DFT results

At the r²SCAN level, ZnSnSbP (Cc, #9) shows an average static dielectric constant of 16.0, an average polar phonon energy of 32 meV and a mean phonon energy of 21 meV. At the HSE06 with spin–orbit coupling level, conduction electrons in Ca₂B₂O₅ (P2₁/c, #14) shows a Seebeck coefficient S at T = 300 K and doping concentration 1e+18 cm⁻³ of -409 uV/K, a Seebeck coefficient S at T = 300 K and doping concentration 1e+19 cm⁻³ of -218 uV/K and a Seebeck coefficient S at T = 300 K and doping concentration 1e+20 cm⁻³ of -71 uV/K.